DFT results

| Crystal | Space group | Method | Result |
|---|---|---|---|
| NaNpBr4 | Imma, #74 | r2SCAN+rVV10 | VB1–VB2 splitting in the spin channel of the VBM 0.04 eV |
| Pt7SnSb2 | I4/mmm, #139 | r²SCAN | ρλ figure of merit along the worst transport axis 29.0 ×10⁻¹⁶ Ω m² |